- single titanium atom on the (0001) face of ruthenium: r2SCAN+rVV10 (remark: the program warned about an electronic state) distance to the nearest Ru atom (at the easiest hop's saddle) 2.29 Å, height above the clean surface's outermost atom (at the easiest hop's saddle) 1.79 Å, Bader charge (at the easiest hop's saddle) 1.12 e, magnitude of its Hirshfeld spin moment (at the easiest hop's saddle) 0.00 μB